Computed values

Q: What does r2SCAN give for a vacant O site near the interface of orthorhombic-phase HfO2(100) on amorphous SiO2 (orthorhombic HfO2, 4.5 Å from interface 1, Hf CN = 3) (remark: one site in one model; the same calculation in HSE06 missed its lab check)?
A: The Fermi energy, from the orthorhombic HfO2 VBM, at which charge states +1 and 0 are equally stable is 3.47 eV and the Fermi energy, from the orthorhombic HfO2 VBM, at which charge states 0 and -2 are equally stable is 4.51 eV.